{"formula": "Cs2O8IBr", "sg": "I-4m2", "xc": "HSE06", "electron effective mass [mₑ]": 0.76}
{"formula": "monoclinic K₂TeBr₄I₂", "sg": "C2/m, no. 12", "xc": "PBEsol", "electron effective mass [mₑ]": 0.52}
{"formula": "Cs2MgZnAg2S4", "sg": "C222", "xc": "PBEsol", "remark": "doubtful", "electron effective mass [mₑ]": 0.42}
{"formula": "PH4Br", "sg": "P4/nmm", "case": "sheet, 1 layer", "xc": "TASK", "electron effective mass [mₑ]": 1.06}
{"formula": "orthorhombic RbAgH₂Br₄", "sg": "I222, no. 23", "xc": "r²SCAN", "electron effective mass [mₑ]": 0.39}
{"formula": "monoclinic W₄Se₂STe₅", "sg": "Cm, no. 8", "xc": "rev-vdW-DF2", "electron effective mass [mₑ]": 0.47}
{"formula": "monoclinic Bi₅SbS₄Te₅", "sg": "Cm, no. 8", "case": "two-dimensional structure, 1 ML", "xc": "r2SCAN+D3(BJ)", "electron effective mass [mₑ]": 0.14}
{"formula": "Al3B5N5P3", "sg": "Cm", "xc": "mTASK", "electron effective mass [mₑ]": 0.83}